4H-silicon carbide, defect pair of a vacancy on the carbon sublattice and vanadium at the silicon position, at h-C and h-Si lattice sites, total magnetization 2 μB for q = +1 and 1 μB for q = 0; HSE06 (remark: the spin is unsure); mass-weighted displacement ΔQ between the charge states (+1/0): 1.52 amu^½ Å; largest displacement of an atom between the charge states (+1/0): 0.12 Å
alpha-quartz silica, hydrogen–vacancy complex (H_i–V_Si), net spin moment: 2 μB for charge +1, 1 μB for charge 0; DD-r²SCAN; mass-weighted displacement ΔQ between the charge states (+1/0): 8.32 amu^½ Å; largest displacement of an atom between the charge states (+1/0): 1.17 Å
cubic gallium arsenide, vacancy–silicon complex (V_Ga–Si_As), net spin moment: 0 μB for charge -2, 1 μB for charge -3; r2SCAN (remark: the pair isn't bound at some charges); mass-weighted displacement ΔQ between the charge states (-2/-3): 2.03 amu^½ Å; largest displacement of an atom between the charge states (-2/-3): 0.16 Å